DFT results

1. CsTl2MnCl5 (I4/mcm): r2SCAN+U+rVV10 upper limit of the phonon spectrum 328 cm^-1, highest zone-centre LO frequency 328 cm^-1, mean vibrational frequency 108 cm^-1, first-moment Debye temperature 208 K, maximum phonon gap 120 cm^-1, vibrational zero-point energy 20.1 meV atom⁻¹
2. Al<sub>2</sub>Te<sub>2</sub>Se (Imm2): r2SCAN+rVV10 upper limit of the phonon spectrum 418 cm^-1, highest zone-centre LO frequency 413 cm^-1, mean vibrational frequency 184 cm^-1, first-moment Debye temperature 353 K, maximum phonon gap 80 cm^-1, vibrational zero-point energy 34.2 meV atom⁻¹
3. MgGaAlSe4 (I-4): r2SCAN+rVV10 upper limit of the phonon spectrum 394 cm^-1, highest zone-centre LO frequency 394 cm^-1, mean vibrational frequency 190 cm^-1, first-moment Debye temperature 364 K, maximum phonon gap 29 cm^-1, vibrational zero-point energy 35.3 meV atom⁻¹
4. AgAlTe<sub>2</sub> (Pmn2<sub>1</sub>): r2SCAN+rVV10 upper limit of the phonon spectrum 373 cm^-1, highest zone-centre LO frequency 373 cm^-1, mean vibrational frequency 140 cm^-1, first-moment Debye temperature 268 K, maximum phonon gap 65 cm^-1, vibrational zero-point energy 26.0 meV atom⁻¹
5. Zr<sub>5</sub>Ge<sub>4</sub> (P4<sub>1</sub>2<sub>1</sub>2): DFT-r2SCAN upper limit of the phonon spectrum 280 cm^-1, mean vibrational frequency 173 cm^-1, first-moment Debye temperature 333 K, maximum phonon gap 0 cm^-1, vibrational zero-point energy 32.2 meV atom⁻¹, specific heat c<sub>v</sub> at 298 K 0.282 J/g·K
6. Sc<sub>3</sub>As<sub>2</sub> (Pnma): DFT-r2SCAN upper limit of the phonon spectrum 285 cm^-1, mean vibrational frequency 185 cm^-1, first-moment Debye temperature 355 K, maximum phonon gap 0 cm^-1, vibrational zero-point energy 34.4 meV atom⁻¹, specific heat c<sub>v</sub> at 298 K 0.408 J/g·K
7. As<sub>4</sub>Se<sub>3</sub> (R-3m): r2SCAN+rVV10 (remark: may be too low, without LO-TO splitting) upper limit of the phonon spectrum 285 cm^-1
8. M'-type TmTaO<sub>4</sub>: DFT-r2SCAN upper limit of the phonon spectrum 836 cm^-1, highest zone-centre LO frequency 834 cm^-1, mean vibrational frequency 365 cm^-1, first-moment Debye temperature 700 K, maximum phonon gap 0 cm^-1, vibrational zero-point energy 67.9 meV atom⁻¹
9. CaAuIn (Pnma): DFT-r2SCAN upper limit of the phonon spectrum 189 cm^-1, mean vibrational frequency 110 cm^-1, first-moment Debye temperature 211 K, maximum phonon gap 0 cm^-1, vibrational zero-point energy 20.5 meV atom⁻¹, specific heat c<sub>v</sub> at 298 K 0.207 J/g·K
10. Al2WO6 (P42/mnm): DFT-r2SCAN upper limit of the phonon spectrum 905 cm^-1, mean vibrational frequency 451 cm^-1, first-moment Debye temperature 864 K, maximum phonon gap 11 cm^-1, vibrational zero-point energy 83.8 meV atom⁻¹, specific heat c<sub>v</sub> at 298 K 0.456 J/g·K
11. BaAuS<sub>6</sub> (P-1): r2SCAN+rVV10 (remark: may be too low, without LO-TO splitting) upper limit of the phonon spectrum 560 cm^-1
12. CsPO<sub>2</sub>S (P-1): r2SCAN+rVV10 upper limit of the phonon spectrum 1239 cm^-1, highest zone-centre LO frequency 1239 cm^-1, mean vibrational frequency 369 cm^-1, first-moment Debye temperature 707 K, maximum phonon gap 243 cm^-1, vibrational zero-point energy 68.5 meV atom⁻¹
13. GeVO<sub>4</sub> (Cmmm): r2SCAN+U upper limit of the phonon spectrum 845 cm^-1, mean vibrational frequency 429 cm^-1, first-moment Debye temperature 824 K, maximum phonon gap 0 cm^-1, vibrational zero-point energy 79.8 meV atom⁻¹, specific heat c<sub>v</sub> at 298 K 0.558 J/g·K
14. In2(CN2)3 (R-3c): DFT-r2SCAN upper limit of the phonon spectrum 2257 cm^-1, mean vibrational frequency 588 cm^-1, first-moment Debye temperature 1127 K, maximum phonon gap 660 cm^-1, vibrational zero-point energy 109.3 meV atom⁻¹, specific heat c<sub>v</sub> at 298 K 0.509 J/g·K
15. AgBi<sub>2</sub>O<sub>3</sub>F (P2<sub>1</sub>/m): r2SCAN+rVV10 upper limit of the phonon spectrum 586 cm^-1, highest zone-centre LO frequency 586 cm^-1, mean vibrational frequency 227 cm^-1, first-moment Debye temperature 435 K, maximum phonon gap 0 cm^-1, vibrational zero-point energy 42.2 meV atom⁻¹
16. HgCd<sub>2</sub>Te<sub>2</sub>Se (Cmc2<sub>1</sub>): r2SCAN+rVV10 upper limit of the phonon spectrum 195 cm^-1, highest zone-centre LO frequency 195 cm^-1, mean vibrational frequency 101 cm^-1, first-moment Debye temperature 195 K, maximum phonon gap 16 cm^-1, vibrational zero-point energy 18.9 meV atom⁻¹
17. BaZr<sub>3</sub>O<sub>4</sub>F<sub>6</sub> (Fm-3m): DFT-r2SCAN upper limit of the phonon spectrum 691 cm^-1, mean vibrational frequency 320 cm^-1, first-moment Debye temperature 614 K, maximum phonon gap 29 cm^-1, vibrational zero-point energy 59.5 meV atom⁻¹, specific heat c<sub>v</sub> at 298 K 0.478 J/g·K
18. Cs<sub>3</sub>CoCl<sub>5</sub> (I4/mcm): r2SCAN+U+rVV10 upper limit of the phonon spectrum 332 cm^-1, highest zone-centre LO frequency 332 cm^-1, mean vibrational frequency 115 cm^-1, first-moment Debye temperature 221 K, maximum phonon gap 137 cm^-1, vibrational zero-point energy 21.4 meV atom⁻¹
19. B2 TiRu (Pm-3m): DFT-r2SCAN upper limit of the phonon spectrum 385 cm^-1, mean vibrational frequency 219 cm^-1, first-moment Debye temperature 420 K, maximum phonon gap 0 cm^-1, vibrational zero-point energy 40.7 meV atom⁻¹, specific heat c<sub>v</sub> at 298 K 0.304 J/g·K
20. KCeS<sub>2</sub> (R-3m): r2SCAN+rVV10 upper limit of the phonon spectrum 290 cm^-1, highest zone-centre LO frequency 290 cm^-1, mean vibrational frequency 160 cm^-1, first-moment Debye temperature 308 K, maximum phonon gap 0 cm^-1, vibrational zero-point energy 29.8 meV atom⁻¹
21. cubic BP: DFT-r2SCAN upper limit of the phonon spectrum 822 cm^-1, highest zone-centre LO frequency 822 cm^-1, mean vibrational frequency 551 cm^-1, first-moment Debye temperature 1057 K, maximum phonon gap 133 cm^-1, vibrational zero-point energy 102.5 meV atom⁻¹ [measured: zone-centre LO phonon = 25 THz, Debye temperature = 985 K]
22. Sr3PbNiO6 (R-3c): r2SCAN+U upper limit of the phonon spectrum 539 cm^-1, mean vibrational frequency 268 cm^-1, first-moment Debye temperature 514 K, maximum phonon gap 0 cm^-1, vibrational zero-point energy 49.8 meV atom⁻¹, specific heat c<sub>v</sub> at 298 K 0.375 J/g·K
23. AgSe<sub>2</sub> (Pnnm): DFT-r2SCAN upper limit of the phonon spectrum 288 cm^-1, mean vibrational frequency 116 cm^-1, first-moment Debye temperature 223 K, maximum phonon gap 123 cm^-1, vibrational zero-point energy 21.6 meV atom⁻¹, specific heat c<sub>v</sub> at 298 K 0.272 J/g·K
24. BiCrNbO<sub>6</sub> (Cmm2): r2SCAN+U (remark: may be too low, without LO-TO splitting) upper limit of the phonon spectrum 807 cm^-1